Crystal & Symmetry & Functional & Calculated minimum direct band gap [eV] & Calculated E$_{gap}$ with SO coupling [eV] \\
\hline
NaZn3F7 & C2/c & DFT-HSE06 & 5.31 & 5.30 \\